Simulation summary

r2SCAN+rVV10 gives the reaction Ga(C2H5)3(g) → Ga(C2H5)2* + C2H5* (dissociative adsorption; Ga(C2H5)2 goes to the P atom and C2H5 to the In atom) at the two atoms of one dimer (bare In and bare P) on pristine mixed-dimer-terminated InP(001)-2×4 (in-plane supercell area 2.77 nm²) (remark: not checked against measurements) a ΔE_ads before reaction (negative if bound) of -1.14 eV and an energy of the product relative to the separated reactants of -1.39 eV. ωB97M-V//ωB97X-D3(BJ) predicts that the gas-phase reaction SiH(SH)⁻ → Si(SH) + H⁻ (remark: not checked against measurements) has a reaction energy for dissociation at 0 K of 3.17 eV. rev-vdW-DF2 on r2SCAN+rVV10 geometries predicts that one S atom on free-standing pristine hexagonal bilayer SiO2 (remark: r2SCAN+rVV10 missed the one such barrier measured; partly strain, at r2SCAN+rVV10's lattice constant) has a ΔE from the free atom to the saddle point for through-sheet diffusion of 0.38 eV. B2GP-PLYP-D3(BJ)//ωB97X-D3(BJ) predicts that the gas-phase dissociative ionization e⁻ + ScMe2 → ScMe⁺ + CH3 + 2 e⁻ (remark: not checked against measurements) has a thermochemical onset at 0 K of 8.76 eV. transition-state theory on optB88-vdW//r2SCAN+rVV10 predicts that the reaction HfCp2Me2 → C12H15Hf* + H* (by C-H scission; HfCp2Me2 = bis(cyclopentadienyl)dimethylhafnium) on clean Pt(111) (supercell area 1.07 nm², p_gas = 10 Pa) (remark: r2SCAN+rVV10 missed its lab check on sticking probabilities; a lower, reacted state exists; its electronic state is in doubt; with estimated vibrations) has an Arrhenius parameter E_a for the rate constant from the adsorbed state at 250 °C of 0.28 eV, a log10 k_fwd (k_fwd in s⁻¹, adsorbed reactant) at 250 °C of 10.0, a log10 of the back-reaction rate constant in s⁻¹ at 250 °C of 4.9 and a log10 of the probability of reaction per gas-surface collision at 250 °C of 0.0. PBEsol ΔSCF on r2SCAN+rVV10 geometries predicts that a C atom (in C4H12NSi; bonded to 3 H and Si; one of 2 alike) of the adsorbed product of the step O-H* + SiMe2(NMe2)2 → O-SiMe2(NMe2)* + HNMe2 on hydroxylated α-Al2O3(0001), with 15.3 bridging OH per nm² (coverage 0.73 per nm²) (remark: not checked against measurements; the product may have lower forms) has a C 1s BE shift referenced to C attached to 3 H and one Si in BDMADMS vapor of -0.94 eV. GGA-PBEsol gives monoclinic Hf₀.₅Zr₀.₅O₂ (P21/c) with uncompensated O vacancies on 1.56% of O sites (coherent with the (111) plane of the polar phase at +2% biaxial strain, in its own most stable orientation, one SQS supercell (Hf₁₆Zr₁₆O₆₃)) (remark: not checked against measurements) an orientationally averaged static dielectric constant, clamped cell of 20.7, an ε_⊥ at constant strain (long axis ≈55°, twofold axis ≈55° to the film normal, normal within the obtuse monoclinic angle) of 21.4, an average high-frequency dielectric constant ε_∞ of 5.52, a lowest eigenvalue of the clamped static dielectric tensor of 17.0, an intermediate principal value of the clamped static dielectric tensor of 22.2 and a maximum principal value of the clamped static dielectric tensor (constant strain) of 22.9. HSE06 ΔSCF on r2SCAN+rVV10 geometries gives an O atom (in C5H7O2; bonded to C, and to Si of the surface; O-C 1.30 Å, O-surface Si 1.74 Å) of reacted acetylacetone (enol) (split into C5H7O2 (on Si) and H (on O)) on dried amorphous SiO2, with strained, exposed Si and 1.4 free OH per nm² (coverage 0.69 per nm²) (remark: not checked against measurements; one small patch, and a learned potential made the glass; the surface is metastable, as it has a lower form; other products may be lower) an O 1s binding energy shift relative to O bonded to C in gas-phase acetylacetone of 1.97 eV. r²SCAN gives an O atom (bonded to 1 In and 2 Ga; 3.58 Å from the defect) at an O vacancy (charge 0; the missing O was bonded to 1 In and 2 Ga; nearest metals Ga at 1.7 Å, In at 1.9 Å, Ga at 2.4 Å, In at 3.3 Å and Ga at 3.4 Å) in amorphous InGaZnO₄ cooled from the melt at 3 K/ps (remark: not checked against measurements; a learned potential made the glass; with the core hole its sign may differ) an initial-state O 1s binding energy relative to the average for oxygen in the defect-free film of -0.01 eV and an initial-state ΔBE(O 1s) vs. the same atom without the defect of -0.07 eV. r2SCAN+rVV10 predicts that the reaction Hf(CF3COO)* + 3 F* → Hf vacancy + HfF3(CF3COO)(g) at a top Hf atom (originally bonded to already come out onto the surface, 6.3 Å from its site, and has 6 F) on fluorinated monoclinic HfO2(-111), with 18.3 F per nm² (in a rebuilt form of the surface, 1.31 nm² cell) (remark: not checked against measurements; the surface has many rebuilt forms, and lower ones may exist; the surface is metastable, as it has a lower form) has a ΔE_des of the etch product of 3.18 eV. r2SCAN-D4//ωB97X-D3(BJ) predicts that the gas-phase dissociative ionization e⁻ + Ti(OMe) → Ti⁺ + OCH3 + 2 e⁻ (remark: not checked against measurements; a ground state's spin is unsure) has a thermochemical onset at 0 K of 10.64 eV. B2GP-PLYP-D3(BJ)//ωB97X-D3(BJ) gives the gas-phase dissociation GaMe2(O2CH) → GaMe2 + O2CH (remark: not checked against measurements) a dissociation energy at 0 K of 5.26 eV.